Calculated properties

At the r2SCAN+rVV10 level, the reaction Mo(NtBu)2(NMe2)2 → Mo(NtBu)2(NMe2)* + NMe2* (Mo(NtBu)2(NMe2)2 = bis(tert-butylimido)bis(dimethylamido)molybdenum) on disordered RuO2 layer on Ru(0001), with 3.8 OH per nm² (a model of ruthenium's native oxide) (1.57 nm² cell) (remark: one patch of a glass that a learned potential made) shows a Mo-N distance at the transition state (a bond that the reaction breaks) of 2.98 Å and a lower bound on the transition state's imaginary frequency of 165 cm-1.